First-principles data

r²SCAN, for the best-conducting or the mean polarisation predicts that Sn5Li13 in P-3m1 (remark: above a zero of ε1 at 1.66 eV that is too damped to count) has a lowest plasmon energy for the electric field along the most conductive direction or averaged over directions of 12.31 eV.